Q: What does WC give for SnGeO4 (space group Cmmm) (+2% uniaxial strain along [001]) (remark: doubtful: it includes the strain energy of another functional's geometry)?
A: The E<sub>strain</sub> is 7.441 meV per atom.

Q: What does PET-MAD-S 1.6 (machine-learned potential) give for ZrO<sub>2</sub> (space group P4<sub>2</sub>/nmc) (+0.5% uniaxial strain along [001])?
A: The E<sub>strain</sub> is 0.238 meV per atom and the σ<sub>uniaxial</sub> (tensile > 0) is 1.371 GPa.

Q: What does SevenNet-0 (machine-learned potential) give for Ni<sub>3</sub>CoSi<sub>8</sub> (space group R-3m) (+2.25% shear strain between [1-100] and [11-20])?
A: The E<sub>strain</sub> is 0.495 meV per atom and the shear stress is 0.537 GPa.

Q: What does PET-MAD-S 1.6+D3(BJ) (machine-learned potential) give for CdAs<sub>2</sub>O<sub>6</sub> (space group P-31m) (-1.5% biaxial strain in the (0001) plane)?
A: The E<sub>strain</sub> is 6.910 meV per atom and the mean in-plane stress (negative in compression) is -6.883 GPa.

Task: estimate the PBEsol result for TiHfSr<sub>2</sub>O<sub>6</sub> (space group P4/mmm) (-3% uniaxial strain along [100]).
Answer: E<sub>strain</sub> 10.02 meV per atom and σ<sub>uniaxial</sub> (tensile > 0) -8.216 GPa

Task: estimate the WC result for Hf3NbO8 (space group Amm2) (+2.25% biaxial strain in the (001) plane).
Answer: E<sub>strain</sub> 19.71 meV per atom and mean in-plane stress (negative in compression) 12.80 GPa

Q: What does MACE-MPA-0 (machine-learned potential) give for ordered Hf<sub>0.5</sub>Zr<sub>0.5</sub>O<sub>2</sub> (space group P-4m2) (-1.2% biaxial strain in the (001) plane)?
A: The E<sub>strain</sub> is 5.708 meV per atom and the mean in-plane stress (negative in compression) is -6.712 GPa.

Q: What does LDA give for ordered PbS<sub>0.5</sub>Se<sub>0.5</sub> (space group P4/mmm) (+2.4% biaxial strain in the (110) plane)?
A: The E<sub>strain</sub> is 14.21 meV per atom and the mean in-plane stress (negative in compression) is 3.461 GPa.

Task: estimate the PET-OMat-S (machine-learned potential) result for NiAs-type MnSe (space group P6<sub>3</sub>/mmc) (+1% uniaxial strain along [1-100], other dimensions held).
Answer: E<sub>strain</sub> 0.457 meV per atom and σ<sub>uniaxial</sub> (tensile > 0) 0.751 GPa

Task: estimate the rSCAN result for TaP (space group I4<sub>1</sub>md) (-2.4% uniaxial strain along [100], other dimensions held).
Answer: E<sub>strain</sub> 11.25 meV per atom and σ<sub>uniaxial</sub> (tensile > 0) -9.762 GPa

Q: What does PET-OMat-S (machine-learned potential) give for Ga4As3Sb (space group Cm) (+1% biaxial strain in the (001) plane)?
A: The E<sub>strain</sub> is 1.669 meV per atom and the mean in-plane stress (negative in compression) is 1.035 GPa.

Task: estimate the SevenNet-0 (machine-learned potential) result for CuPt-ordered Ga<sub>0.5</sub>Al<sub>0.5</sub>As (+3.6% biaxial strain in the (0001) plane, other dimensions held).
Answer: E<sub>strain</sub> 25.81 meV per atom and mean in-plane stress (negative in compression) 4.407 GPa

Q: What does non-SCC DFTB (tight binding) give for orthorhombic tridymite (SiO2) (space group C2221) (+2.4% uniaxial strain along [100])?
A: The E<sub>strain</sub> is 1.098 meV per atom and the σ<sub>uniaxial</sub> (tensile > 0) is 1.048 GPa.

Task: estimate the PBEsol result for BiScO3 (space group Pnma) (-3% uniaxial strain along [100]).
Answer: E<sub>strain</sub> 7.029 meV per atom and σ<sub>uniaxial</sub> (tensile > 0) -5.527 GPa

Task: estimate the PET-OMAD-S (machine-learned potential) result for MnP-type NiGe (-1% uniaxial strain along [010]).
Answer: E<sub>strain</sub> 0.232 meV per atom and σ<sub>uniaxial</sub> (tensile > 0) -0.572 GPa

Task: estimate the PBEsol result for Cu<sub>3</sub>Se<sub>2</sub> (space group P-42<sub>1</sub>m) (+2.25% biaxial strain in the (001) plane, other dimensions held) (remark: doubtful).
Answer: E<sub>strain</sub> 8.354 meV per atom